| compound | system | method | remark | segregation energy ΔE_seg from a bulk Cu substitutional site (negative if bound) [eV] |
|---|---|---|---|---|
| Zr segregated at the Σ3 (112)[1-10] symmetric tilt grain boundary in fcc Cu | replacing Cu at the most compressed boundary site, coverage of one solute atom per 0.63 nm² | DFT (r2SCAN) | this method missed its lab check | 0.46 |